LuMoO4Cl (space group P-1)
functional: r²SCAN
depth of the self-trapped electron's level: 2.05 eV
electron self-trapping energy: 0.74 eV
depth of the level of an electron self-trapped on Mo: 2.05 eV

Cs2LiVO4 (space group Cmc21)
functional: r²SCAN
depth of the self-trapped electron's level: 1.93 eV
electron self-trapping energy: 0.86 eV
electron hopping barrier: 0.31 eV